Computed values

Within DFT (r2SCAN), Li8B2O7 (P2) is found to have a mass per unit volume of 1.98 g/cm³, an E_compound − E_competing phases of 170 meV/atom and a crystal binding energy relative to isolated atoms of 4.81 eV per atom.
cubic BiRb3 (Fm-3m) was studied in r2SCAN+rVV10, where its mass per unit volume equals 4.38 g/cm³, its E_compound − E_competing phases equals -97 meV/atom and its crystal binding energy relative to isolated atoms equals 1.73 eV per atom. Experiment gives it a density of 4.27 g/cm³ (cubic, X-ray density).
Hf3MnIr2 (Cmmm) was studied in DFT (r2SCAN), where its mass per unit volume equals 16.09 g/cm³, its E_compound − E_competing phases equals 43 meV/atom, its crystal binding energy relative to isolated atoms equals 6.83 eV per atom and its D(E_F) equals 0.28 per eV per atom.
Within DFT (r2SCAN), LiBH4 (R3m) is found to have a mass per unit volume of 0.66 g/cm³ and a crystal binding energy relative to isolated atoms of 3.19 eV per atom. In experiments on LiBH4 (orthorhombic, Pnma), the density is 0.66 g/cm³.
cesium platinum carbide (Cs2PtC2) (P-3m1) was studied in DFT-PBE, where its mass per unit volume equals 5.35 g/cm³ and its crystal binding energy relative to isolated atoms equals 4.62 eV per atom.
NaLaPb (Pnma) was studied in DFT (r2SCAN), where its mass per unit volume equals 6.40 g/cm³, its crystal binding energy relative to isolated atoms equals 3.17 eV per atom and its D(E_F) equals 0.037 per eV per atom.
Within r2SCAN+D4, BiTeCl (P3m1) is found to have a mass per unit volume of 6.16 g/cm³ and an E_compound − E_competing phases of -32 meV/atom.
Within DFT-PBE, the Zr-Co-Al-Sn compound Zr2Co4AlSn (P4/mmm) is found to have a mass per unit volume of 7.92 g/cm³, an E_compound − E_competing phases of 12 meV/atom, a crystal binding energy relative to isolated atoms of 5.33 eV per atom and a D(E_F) of 0.35 per eV per atom.
Al2C3N6 (C2/m) was studied in DFT-PBE, where its mass per unit volume equals 2.40 g/cm³, its E_compound − E_competing phases equals 135 meV/atom and its crystal binding energy relative to isolated atoms equals 6.01 eV per atom.
Within DFT (r2SCAN), lithium rhodium fluoride (Li2RhF6) (P4_2/mnm) is found to have a mass per unit volume of 3.99 g/cm³, an E_compound − E_competing phases of -61 meV/atom and a crystal binding energy relative to isolated atoms of 3.97 eV per atom.
Within r2SCAN+rVV10, Pt2SeBr2 (C2/c) is found to have a mass per unit volume of 8.68 g/cm³, an E_compound − E_competing phases of 25 meV/atom and a crystal binding energy relative to isolated atoms of 3.89 eV per atom.
Within r2SCAN+rVV10, CuSr2O2F2 (I4/mmm) is found to have a mass per unit volume of 5.18 g/cm³, an E_compound − E_competing phases of 18 meV/atom and a crystal binding energy relative to isolated atoms of 5.17 eV per atom.
ZnCu2SiSe4 (Pmn2_1) was studied in DFT (r2SCAN), where its mass per unit volume equals 5.27 g/cm³, its E_compound − E_competing phases equals 3 meV/atom and its crystal binding energy relative to isolated atoms equals 3.49 eV per atom. In experiments on ZnCu2SiSe4 (Pmn21), the density is 5.25 g/cm³.
H6O10CaS2 (C2) was studied in r2SCAN+rVV10, where its mass per unit volume equals 2.06 g/cm³ and its crystal binding energy relative to isolated atoms equals 4.18 eV per atom.
the K-Sn-Bi compound K2SnBi2 (Ibam) was studied in r2SCAN+rVV10, where its mass per unit volume equals 4.94 g/cm³ and its crystal binding energy relative to isolated atoms equals 2.44 eV per atom.
HfSeS (R3m) was studied in DFT-PBE, where its mass per unit volume equals 5.62 g/cm³, its E_compound − E_competing phases equals 1 meV/atom and its crystal binding energy relative to isolated atoms equals 5.49 eV per atom.
cerium gadolinium arsenide (Ce2GdAs2) (R-3m) was studied in DFT (r2SCAN), where its mass per unit volume equals 6.56 g/cm³, its crystal binding energy relative to isolated atoms equals 4.79 eV per atom and its D(E_F) equals 2.71 per eV per atom.
Within DFT-PBE, manganese nickel antimonide (Mn4Ni3Sb4) (P-43m) is found to have a mass per unit volume of 7.32 g/cm³, an E_compound − E_competing phases of 54 meV/atom, a crystal binding energy relative to isolated atoms of 3.79 eV per atom and a D(E_F) of 0.35 per eV per atom.
Within DFT (r2SCAN), hafnium copper germanide (Hf3Cu4Ge2) (P-62m) is found to have a mass per unit volume of 11.21 g/cm³, an E_compound − E_competing phases of -28 meV/atom, a crystal binding energy relative to isolated atoms of 5.18 eV per atom and a D(E_F) of 0.32 per eV per atom.
Within r2SCAN+D4, trigonal Ge2Sb2Te5 is found to have a mass per unit volume of 6.17 g/cm³, an E_compound − E_competing phases of 30 meV/atom and a D(E_F) of 0.05 per eV per atom. When Ge2Sb2Te5 (P-3m1) is measured, the density is 6.441 g/cm³ (trigonal, X-ray density).
Within DFT (r2SCAN), the Ba-Ag-Au-Bi compound Ba3Ag2AuBi3 (P6_3/mmc) is found to have a mass per unit volume of 8.03 g/cm³, an E_compound − E_competing phases of 1 meV/atom, a crystal binding energy relative to isolated atoms of 3.30 eV per atom and a D(E_F) of 0.03 per eV per atom.
the Lu-Mg-Co compound LuMgCo4 (F-43m) was studied in DFT (r2SCAN), where its mass per unit volume equals 8.61 g/cm³, its crystal binding energy relative to isolated atoms equals 4.28 eV per atom and its D(E_F) equals 1.02 per eV per atom.
Within DFT-PBE, sodium copper beryllium phosphide (Na2CuBe3P3) (Imm2) is found to have a mass per unit volume of 2.83 g/cm³, an E_compound − E_competing phases of 56 meV/atom and a crystal binding energy relative to isolated atoms of 3.37 eV per atom.
Within DFT (r2SCAN), U2BN (P2_1/m) is found to have a mass per unit volume of 14.64 g/cm³, an E_compound − E_competing phases of 212 meV/atom, a crystal binding energy relative to isolated atoms of 6.25 eV per atom and a D(E_F) of 0.97 per eV per atom.
zinc manganese oxide (Zn3MnO4) (Pmn2_1) was studied in r2SCAN+U, where its mass per unit volume equals 5.35 g/cm³ and its E_compound − E_competing phases equals 12 meV/atom.
Within DFT (r2SCAN), the Sc-Hf-Os compound ScHfOs2 (Fm-3m) is found to have a mass per unit volume of 15.02 g/cm³, a crystal binding energy relative to isolated atoms of 7.27 eV per atom and a D(E_F) of 0.58 per eV per atom.
Zr2PTe2 (P-3m1) was studied in r2SCAN+rVV10, where its mass per unit volume equals 6.09 g/cm³, its E_compound − E_competing phases equals 5 meV/atom, its crystal binding energy relative to isolated atoms equals 5.39 eV per atom and its D(E_F) equals 0.33 per eV per atom.
CoO2H (Pnma) was studied in r2SCAN+rVV10, where its mass per unit volume equals 5.36 g/cm³ and its crystal binding energy relative to isolated atoms equals 4.56 eV per atom. In experiments on CoO2H (R-3m), the density is 4.72 g/cm³.
Within DFT-PBEsol, CoBa2SbO6 (C2/c) is found to have a mass per unit volume of 7.00 g/cm³ and a D(E_F) of 0.51 per eV per atom.
Li2NaB2O4F (Amm2) was studied in DFT (r2SCAN), where its mass per unit volume equals 2.32 g/cm³, its E_compound − E_competing phases equals 59 meV/atom and its crystal binding energy relative to isolated atoms equals 5.47 eV per atom.
Within r2SCAN+rVV10, NpBi2O6Cl (P-3m1) is found to have a mass per unit volume of 5.66 g/cm³ and a crystal binding energy relative to isolated atoms of 4.54 eV per atom.
the Tb-Hg compound TbHg3 (P6_3/mmc) was studied in DFT-PBE, where its mass per unit volume equals 13.08 g/cm³, its E_compound − E_competing phases equals -52 meV/atom and its D(E_F) equals 0.51 per eV per atom.